Computed values

* surface reaction NH3(ad) → NH2(ad) + H(ad) on ethylbenzene-modified Ru(0001) (1.3 molecules nm⁻²), 1.59 nm² cell, PhEt: ethylbenzene: optB88-vdW//rev-vdW-DF2 (remark: the same calculation in rev-vdW-DF2 missed its lab check on clean surfaces' barriers; the clean surface's cell may differ in width) coverage-induced shift of the transition-state energy from its clean-surface value, both relative to the gas phase 0.29 eV